crystal  space group  system  theory  remark  result
Ru (ruthenium)  P6₃/mmc  ordered alloy formed by replacing 1 out of every 16 Ru atoms with In, neutral Ru15In cell of symmetry P-6m2  r2SCAN  good to about 1 Å³  volume change per In atom (from the pure host) 6.1 Å³
4-atom Ni cluster on β-Si₃N₄(10-10) with 4.5 NH₂ and 4.5 NH per nm²  -  lowest form found, unreacted with the surface  rev-vdW-DF2  the same calculation in r2SCAN+rVV10 missed its lab check; may include a change of the surface itself; an atom lies within the surface  binding energy per atom against isolated adatoms (positive if bound) 0.98 eV; energy to detach one atom as an isolated adatom 1.39 eV
Cl dopant at the O site of amorphous In-Ga-O with cation ratio In:Ga = 1:1  -  at an O site originally bonded to Ga at 1.84 Å, Ga at 1.84 Å, In at 2.18 Å  HSE06  a learned potential made the glass; not checked against measurements; one site in one model  Fermi level, counted upwards from the conduction band minimum, at which the ion takes two electrons and parts into a neutral O vacancy and a distant ion (charge +1) 0.85 eV
N₂ adsorbed on Ir(111) with an O precoverage of 9.7 nm⁻²  -  1.03 nm² cell  rev-vdW-DF2  the search may have missed a lower arrangement of the layer  N-N bond length within the adsorbate 1.10 Å
BAs (F-43m) with Te replacing 1.56% of the As atoms (5.7×10²⁰ cm⁻³)  -  periodic array of neutral dopants, at the undoped r2SCAN lattice, no spin-orbit coupling  TASK on r²SCAN geometries  not checked against measurements  Fermi level above the conduction band edge 0.198 eV
amorphous phase of As₂Se₃  -  reaction Se-Se + HF → Se-F + H-Se of one molecule with one Se-Se bond, mean over 3 typical bonds  rev-vdW-DF2 on r²SCAN+rVV10 geometries  barely checked against measurements; a learned potential made the glass; probably about 0.2 eV too low, to judge by coupled cluster on molecules; many such bonds gave no path; at some sites the attacked bond doesn't fully break  transition-state energy (relative to the free gas and the empty glass) 1.45 eV; activation barrier (from the molecule's lowest state beside the bond) 1.78 eV
4H-silicon carbide  -  scandium on the silicon site, 4H polytype, charge 0, spin 1/2, on the quasi-cubic site of Si, about Cs symmetry, nucleus: C with 4 Si at 1.90 to 1.93 Å, 3.18 Å from the atom with the most spin  DD-PBE0 on HSE06 geometries  -  isotropic ¹³C hyperfine coupling a 1.38 MHz; axial ¹³C hyperfine coupling b (A∥ = a + 2b) 3.62 MHz; net spin on the atom (in its Voronoi cell) 0.033 electrons
pristine AlAs(001) c(4×4)β  -  neutral C atom on As's site, 1.28 nm² cell  RPBE//r²SCAN+rVV10  r2SCAN+rVV10 missed its lab check; a carrier lies partly on the slab's underside; may include the trapping of the dopant's carrier  segregation energy from the eighth atomic layer to the top atomic layer (negative if favourable) 0.78 eV; segregation energy from the eighth atomic layer to the second atomic layer (a fourfold site next to two anions) (negative if favourable) 0.08 eV; segregation energy from the eighth atomic layer to the second atomic layer (a threefold site next to one anion) (negative if favourable) 0.19 eV; segregation energy from the eighth atomic layer to the fourth atomic layer (negative if favourable) -0.55 eV; segregation energy from the eighth atomic layer to the sixth atomic layer (negative if favourable) -0.01 eV
free-standing single-layer hexagonal BN  -  one impact of a neutral 5 eV O atom, incident along the normal, on a line that passes 0.71 Å from B at the top and 0.73 Å from N at the top, slab at 0 K, at the moment of the greatest force on the projectile  r²SCAN molecular dynamics  the total energy wasn't well conserved; one trajectory, not a mean  kinetic energy of the projectile 2.00 eV
wurtzite AlN with Ca on 16.7% of the cation sites and Hf on 16.7% of the cation sites  -  (0001) film at +3% biaxial strain, one quasi-random Al32Ca8Hf8N48 cell, lowest unconstrained path found for polarization reversal in 48 formula units  LDA  not checked against measurements  switching barrier 32.2 meV per formula unit
beta-gallium oxide  -  magnesium–carbon complex (Mg_Ga–C_O), charge 0, spin 1/2, on the O site with 3 Ga at a mean 1.91 Å and the Ga site with 6 O at a mean 2.00 Å, about C1 symmetry, nucleus: Ga with 5 O at 1.97 to 2.08 Å and 1 C at 2.02 Å, 2.02 Å from the atom with the most spin  PBEsol on HSE06 geometries  -  quadrupole coupling eQVzz/h of ⁶⁹Ga -28.7 MHz; net spin on the atom (in its Voronoi cell) 0.012 electrons
Cr monomer on Pd(111)  -  -  r²SCAN+rVV10  this method missed its lab check on barriers; the slab's magnetism may be an artefact  hopping diffusion barrier in the easiest direction 0.080 eV
hydroxylated α-Al₂O₃(0001) surface with 15.3 bridging OH groups per nm²  -  band of the symmetric C-H stretch of CH3 bonded to C (one mode per cell) at the reacting site after the step O-SiMe3* + ZnEt2 → O-ZnEt* + SiMe3Et (earlier: SiMe3(NMe2) binds at O-H and loses NMe2 as HNMe2), 1.4 nm² cell  r²SCAN+rVV10  the product may have lower forms  mean length of the stretching bonds 1.097 Å; Cartesian force constant between the bond's two atoms (along the bond) 28.6 eV/Å²
ordered Hf₀.₅Zr₀.₅O₂  Pc  lanthanum–aluminum complex (La_Hf–Al_Zr), polar orthorhombic phase, Hf and Zr in alternate (001) planes, charge -1, spin 1/2, about C1 symmetry, nucleus: O with 1 O at 2.11 Å, 1 Zr at 2.12 Å and 2 Hf at 2.13 to 2.17 Å, 2.11 Å from the atom with the most spin  r²SCAN on HSE06 geometries  this charge is never the stable one; in a test radical the isotropic part was over 25% off the all-electron value  isotropic ¹⁷O hyperfine coupling a -91.2 MHz; axial ¹⁷O hyperfine coupling b (A∥ = a + 2b) -73.3 MHz
dissociation of adsorbed Si₃H₈ into adsorbed SiH₃SiHSiH₃ and adsorbed H on the Si-terminated (011) surface of PtSi (b < a < c setting) precovered with 5.1 F per nm²  -  1.58 nm² cell  rev-vdW-DF2  this method missed its lab check on clean surfaces' barriers; any barrier to entering the layer is left out  energy of the transition state relative to the gas-phase reactant -0.15 eV
isolated Pd adatom on clean β-Mo₂N(001)  -  -  transition-state theory on r²SCAN+rVV10 with rev-vdW-DF2's prefactor  this method missed its lab check on barriers; the slab's magnetism may be an artefact  rate per path of hopping in the easiest direction (25 °C) 2e-10 s⁻¹; rate per path of hopping in the easiest direction (100 °C) 5.7e-06 s⁻¹; rate per path of hopping in the easiest direction (250 °C) 0.68 s⁻¹; rate per path of hopping in the easiest direction (400 °C) 450 s⁻¹
the reaction MoOCl4* → MoCl4* + O* on Si-terminated Mo3Si(110) precovered with 14.8 H per nm²  -  1.35 nm² cell  harmonic transition-state theory on rev-vdW-DF2  this method missed its lab check on clean surfaces' barriers; the saddle has no imaginary mode on a rigid slab; the layer rearranges into a higher form than its reference, and a lower one may exist; any barrier to entering the layer is left out; the saddle is mainly another motion than the bond's breaking; may be too fast, as any rise to the separated fragments isn't counted  log10 of the reaction probability per collision from the gas (300 °C, if the layer doesn't block it) 0.0
non-crystalline In-Ga oxide of metal composition In:Ga = 3:1  -  O atom (neighbours In at 2.14 Å (which has 4 O), In at 2.15 Å (5 O), In at 2.29 Å (5 O), In at 2.37 Å (6 O)), defect-free, quenched sample 6  r²SCAN ΔSCF  not checked against measurements; a learned potential made the glass  core-level O 1s binding-energy shift (relative to its element's mean in the defect-free film) 0.54 eV
reactant complex of the gas-phase oxidative addition Rh(acetylacetonate)(CO) + HBr → RhH(acetylacetonate)Br(CO)  -  singlet; acac: acetylacetonate  PW6B95-D3(BJ)//ωB97X-D3(BJ)  not checked against measurements  enthalpy at 298 K relative to the separated reactants -79.4 kJ/mol
gas-phase ligand exchange Ru(acac)2(CO)2 + Al(CH3)3 → Ru(acac)(CH3)(CO)2 + Al(acac)(CH3)2  -  acac: acetylacetonate  transition-state theory with Eckart tunneling on ωB97M-V//ωB97X-D3(BJ) (ωB97X-V for some structures)  not checked against measurements  log10 of the rate constant in cm³ molecule⁻¹ s⁻¹ (100 °C, high-pressure limit) -18.4; log10 of the rate constant in cm³ molecule⁻¹ s⁻¹ (200 °C, high-pressure limit) -17.8; log10 of the rate constant in cm³ molecule⁻¹ s⁻¹ (300 °C, high-pressure limit) -17.4; log10 of the rate constant in cm³ molecule⁻¹ s⁻¹ (400 °C, high-pressure limit) -17.0
CoAl (cobalt aluminide)  Pm-3m  random vacancies on the Al sublattice, 6.1 per 100 lattice sites, or 12% of the Al sites, begun with parallel moments, atoms at rest, averaged over directions, two spin channels in parallel  r²SCAN + Kubo-Greenwood on PBEsol geometries  spin mixing could raise it; some moments ended antiparallel, which may not be the lowest order; not fully relaxed; this functional tends to overestimate metals' moments  residual resistivity 56.5 μΩ cm; residual resistivity per defect concentration 9.2 μΩ cm per % of sites
O vacancy in the vicinity of the a-SiO₂/a-HfO₂ interface (model no. 2)  -  1.2 Å into the amorphous SiO2 from interface 1, total charge 0, reaction: Si-Si + H2 → Si-H + H-Si  r²SCAN+rVV10  one path at one site in one model; an end point may not be fully relaxed; may include a change elsewhere in the stack; the products have a lower arrangement; not checked against measurements  reverse barrier 1.95 eV; reaction energy (final less initial state) 0.47 eV
HfO₂:Be (Pca2₁, 3.12% cation-site substitution, 1.56% of O sites vacant for charge balance)  -  (001) film at 0% biaxial strain, one quasi-random Hf31BeO63 cell, lowest unconstrained path found for polarization reversal in 32 formula units  HSE06 on r²SCAN+rVV10 geometries  not checked against measurements  switching barrier 53.0 meV per formula unit
the reaction SiCl2OCH(CH3)2* → CH3CH(CH3)O* + SiCl2* on Si/Ti-terminated C54-TiSi2(131) (axes a < b < c)  -  -  rev-vdW-DF2  not checked against measurements  reaction energy (each species adsorbed separately) -0.62 eV